Calculated properties

| Formula | Space group | System | Functional | Result | observed |
|---|---|---|---|---|---|
| hexagonal Nb2 Se6 Sr1 W1 | P-62m | - | r²SCAN+rVV10 with independent particles and r²SCAN+rVV10's gap | ion-clamped dielectric constant within the independent-particle approximation (IPA) 11.10; spread in the absorption edge across light polarizations 0.65 eV | - |
| orthorhombic As1 In3 Se3 | Pmm2 | - | DD-r²SCANH with spin-orbit coupling | theoretical bandgap energy 1.20 eV | - |
| orthorhombic O13 P4 Y2 | C222_1 | - | at 0 K, r²SCAN | largest clamped electro-optic coefficient 0.05 pm/V; maximum ratio of clamped n³r to the dielectric constant in the field direction 0.03 pm/V; n³r^S in the optimum orientation 0.2 pm/V | - |
| trigonal Hf2 I1 Te3 | P3m1 | - | r2SCAN | fraction of incident solar radiation absorbed by a flat surface 63 %; plasmonic quality factor −ε_1/ε_2 at 633 nm 0.00; power reflection coefficient at 633 nm 40 %; visible light transmittance of a film 10 nm thick 54 % | - |
| orthorhombic Ge1 H1 Sr1 | Cmcm | - | phonons alone in r²SCAN, at 300 K | r2SCAN electron mean free path at room temperature 5.7 nm | - |
| KSb(PO4)2 | R-3 | - | r2SCAN | theoretical Kane energy at the minimum direct band gap 0.06 eV | - |
| cubic Sb1 Sc1 Sn3 Te3 | Pm-3m | - | r²SCAN+rVV10 | net magnetic moment μ 0.05 μ_B/atom | - |
| zinc blende gallium antimonide | - | - | HSE06 | theoretical bandgap energy 0.74 eV | band gap 0.68 eV (zinc-blende, direct) |
| Na3SbBr6 | R-3 | - | r²SCAN+rVV10 | nuclear quadrupole coupling constant (NQCC) of ¹²¹Sb 0.44 mm/s | - |
| hexagonal Na1 Nb1 Se2 | P6_3/mmc | - | HSE06 with spin-orbit coupling | theoretical bandgap energy 0.97 eV | - |
| monoclinic C2 N2 O1 | Cm | - | r²SCAN+rVV10 | net magnetic moment μ 0.00 μ_B/atom | - |
| trigonal As2 Hg1 O6 | P-31m | - | r2SCAN | ε_elec from r2SCAN 4.35 | - |
| simple cubic Bi | Pm-3m | - | r2SCAN | density 10.08 g/cc; cohesive energy per atom 2.21 eV per atom; Fermi-level density of states 0.535 per eV per atom | Bi (R-3m): density 9747 kg/m³, cohesive energy 207 kJ/mol, or 2.15 eV per atom (atomisation energy) |
| NaPF6 | P63 | - | r2SCAN | electronic dielectric constant 1.67 | - |
| NaCaF3 | Cmcm | no spin | r²SCAN+rVV10 | density 2.93 g/cc; cohesive energy per atom 4.86 eV per atom | - |
| orthorhombic Dy1 Li1 O6 Ti2 | Pmc2_1 | - | r2SCAN | hydrostatic piezoelectric strain constant 13.3 pC/N; minimum principal piezoelectric strain coefficient for a field along the polar axis -7.5 pC/N; maximum shear piezoelectric coefficient 45.2 pC/N; maximum thickness-shear electromechanical coupling coefficient k² 31.2 % | - |